According to hybrid DFT (HSE06), Co$_6$ZnGaGe$_4$ (cobalt zinc gallium germanide) (#191) (remark: doubtful) has a volume of 13.8 Å³ per atom.

At the DFT (r2SCAN) level, Sn$_4$SSe$_2$Te (#123) shows a volume of 27.9 Å³ per atom.

According to DFT (r2SCAN), CsAu3Se2 (P-3m1) (remark: without LO-TO splitting) has a top optical phonon of 240 cm⁻¹.

According to DFT (r2SCAN), Cd$_3$HgS$_3$Te (#25) has a volume of 27.7 Å³ per atom.

According to DFT (r2SCAN), scheelite LuNbO$_4$ has a calculated band gap of 4.22 eV.

According to DFT (r2SCAN), CuZrGe (copper zirconium germanide) (#139) has a resistivity at 300 K of 13.4 μΩ cm.

According to DFT (PBEsol), In$_2$Al$_4$N$_3$P$_3$ (#8) has a transverse speed of sound in a polycrystal of 3.643 km/s and an elastic Debye temperature of 476.1 K.

At the DFT (r2SCAN) level, BaMn$_2$Sn$_2$ intermetallic (#139) shows a density of states within about 0.2 eV of the Fermi level of 0.221 states/eV per atom and a largest spin moment on one atom of 4.099 μB.

At the LAK level, RuNiCuAl$_2$ intermetallic (#107) (+2.4% strain along [110], no Poisson relaxation) shows a calculated band gap of 0.00 eV.

According to DFT (r2SCAN), InGaAlPTe$_3$ (#8) has a volume of 29.7 Å³ per atom.

At the hybrid DFT (HSE06) level, VRuCoSi$_3$ (vanadium ruthenium cobalt silicide) (#160) (-1% biaxial strain parallel to (0001)) shows a calculated band gap of 0.00 eV.

At the DFT (PBEsol) level, TiMo$_3$C$_2$N$_2$ (#164) shows a density of states within about 0.2 eV of the Fermi level of 0.427 states/eV per atom, a shear modulus (Hill average) of 229.0 GPa, a Young's modulus (Hill average) of 562.0 GPa, an elastic constant C11 of 605.9 GPa, an elastic constant C12 of 181.4 GPa and an elastic constant C13 of 193.4 GPa.

According to hybrid DFT (HSE06), YNi$_2$GeP (#107) has a volume of 14.8 Å³ per atom.

At the DFT (r2SCAN) level, BaAg$_3$Ge (barium silver germanide) (#107) shows a density of states within about 0.2 eV of the Fermi level of 0.385 states/eV per atom.

At the DFT (PBEsol) level, TiAgZnIn (P4mm) shows an elastic Debye temperature of 299.4 K.

At the rSCAN level, PbSn$_4$Te$_5$ (lead tin telluride) (#166) shows a calculated smallest direct gap of 0.307 eV.